Simulation summary

LAK on r2SCAN geometries predicts that an O atom (neighbours In at 2.11 Å (which has 5 O), Zn at 2.12 Å (4 O), In at 2.17 Å (5 O), In at 2.20 Å (6 O); 2.89 Å from the defect) at an O vacancy (charge +1; the missing O was bonded to 2 In and 2 Zn; nearest metals In at 2.0 Å, Zn at 2.4 Å, In at 2.5 Å, Zn at 2.7 Å and Zn at 2.8 Å) in amorphous In-Zn oxide (In:Zn = 1:3) (remark: a learned potential made the glass; it may ionize in a larger cell; this form is never the stable one in HSE06) has a spin-up minus spin-down s-electron count in the atomic PAW sphere of 0.007 electrons and an atomic p spin population (PAW sphere) of 0.054 electrons.